Calculated properties

Ta2NbMoP4 (space group Pmm2, orthorhombic) was studied in DFT-PBEsol, where its elastic Debye temperature equals 509.4 K.

Within DFT-PBEsol, CuGeAsTe (space group R3m) is found to have an elastic Debye temperature of 208.4 K.

Nb$_3$VCN$_2$ (space group Immm) was studied in DFT-PBEsol, where its elastic Debye temperature equals 659.0 K.

Sc$_3$CuGaAl$_2$Ge$_2$ (space group Amm2) was studied in DFT-PBEsol, where its elastic Debye temperature equals 445.4 K.

Within DFT-PBEsol, AlB$_4$N$_5$ (space group I$\bar{4}$m2) is found to have an elastic Debye temperature of 1530 K.

Within DFT-PBEsol, KLiBeTe$_2$ (space group P3m1) is found to have an elastic Debye temperature of 220.8 K.

Within DFT-PBEsol, ordered Cd$_{0.8}$Hg$_{0.2}$Te (space group I$\bar{4}$) is found to have an elastic Debye temperature of 155.1 K.

Within DFT-PBEsol, ordered Cd$_{0.875}$Hg$_{0.125}$S (space group P3m1) is found to have an elastic Debye temperature of 208.8 K.

Within PET-OMAD-S (machine-learned potential), In$_4$N$_3$P (space group Cm) is found to have an elastic Debye temperature of 326.2 K.

La$_2$PdCuAl$_4$ (space group Amm2) was studied in DFT-PBEsol, where its elastic Debye temperature equals 316.1 K.

Within DFT-PBEsol, KAuSe (space group Cmcm) is found to have an elastic Debye temperature of 119.0 K.

Within DFT-PBEsol, Sn$_2$OFI (space group Cmme) is found to have an elastic Debye temperature of 209.3 K and a hole mass (harmonic mean over directions) of 1.129 m_e.

Within DFT-PBEsol, PdSnTe2 (space group R-3m) is found to have an elastic Debye temperature of 224.8 K.

LaSc2In (space group P4/mmm) was studied in DFT-r2SCAN, where its elastic Debye temperature equals 260.5 K.

Within DFT-PBEsol, BeZn5Se6 (space group P3m1) is found to have an elastic Debye temperature of 287.4 K.

Within Stillinger-Weber (force field), Zn3HgS3Se (space group Pm) is found to have an elastic Debye temperature of 269.2 K.

Within DFT-PBEsol, ordered Cs$_{0.5}$Rb$_{1.5}$Se (space group P$\bar{4}$m2) is found to have an elastic Debye temperature of 128.3 K.

La$_3$Al$_2$ (space group Immm) was studied in SG4, where its elastic Debye temperature equals 241.0 K.

Within rVV10, Nb2CP2 (space group C2/m) is found to have an elastic Debye temperature of 576.4 K.

Within DFT (LDA), CsTl$_2$I$_3$ (space group P$\bar{3}$m1) is found to have an elastic Debye temperature of 109.9 K.

Ir2CuAl (space group P4mm) was studied in DFT-PBEsol, where its elastic Debye temperature equals 365.6 K.

Sr$_2$In$_2$O$_5$ (space group C2/m) was studied in DFT-PBEsol, where its elastic Debye temperature equals 386.1 K.

monoclinic RbCN was studied in PET-OMat-S (machine-learned potential), where its elastic Debye temperature equals 160.9 K.

Within DFT-PBEsol, Cu$_2$HfSTe$_2$ (space group C2/m) is found to have an elastic Debye temperature of 216.5 K.

Cs$_3$F$_2$Br (space group P$\bar{3}$m1) was studied in DFT-PBEsol, where its elastic Debye temperature equals 143.7 K.

CuGa$_3$P$_2$S$_2$ (space group P$\bar{4}$m2) was studied in SG4, where its elastic Debye temperature equals 387.9 K.

Rb2SCl4IBr (space group I4mm) was studied in DFT-PBEsol, where its elastic Debye temperature equals 144.8 K.

ZnGaSbTe (space group R3m) was studied in DFT-PBEsol, where its elastic Debye temperature equals 241.0 K.

Within DFT-PBEsol, K$_2$SbO$_3$F (space group I4mm) is found to have an elastic Debye temperature of 403.6 K.

IrNi (space group P4/mmm) was studied in DFT-PBEsol, where its elastic Debye temperature equals 423.0 K.

Within DFT-PBEsol, ZrNbV$_2$N$_4$ (space group Pmm2) is found to have an elastic Debye temperature of 776.5 K.

Within DFT-PBEsol, MgZn$_3$W$_4$O$_{16}$ (space group P2) is found to have an elastic Debye temperature of 411.3 K.